Calculated properties

IrPt2B2 (C2/m), (001) surface, 10.8 Å film by vdW-DF => work function Φ 4.86 eV
Hf$_{6}$ZrTi$_{2}$(11$\bar{2}$0) slab (P6/mmm), slab thickness = 9.7 Å by DFT-PBEsol => work function Φ 4.28 eV
CaMg$_{5}$Ag$_{2}$(100) slab (Immm), slab thickness = 9.0 Å by rMS-RPBEl => work function Φ 3.10 eV
Sc$_{3}$RuAg$_{2}$, thin film exposing the (110) face, ca. 9 Å thick, in the ordered crystal's own setting, outermost Ag sites occupied by Cd by hybrid DFT (HSE06) => work function Φ 3.96 eV
CaPtGa$_{2}$(001) slab (Cmcm), slab thickness = 6.9 Å by BEEF-vdW => work function Φ 4.01 eV
Pt$_{3}$Ni$_{2}$Au(110) slab (P4/mmm), slab thickness = 7.7 Å by DFT-PBEsol => work function Φ 5.44 eV
CuGe$_{2}$As$_{3}$(010) slab (Imm2), slab thickness = 11.8 Å by HISS+SOC => work function Φ 4.86 eV
Sc$_{5}$SiSe$_{4}$, thin film exposing the (100) face, slab thickness ca. 9 Å, Miller indices {310} referred to the underlying cubic lattice by HSE12s (remark: doubtful) => work function Φ 2.96 eV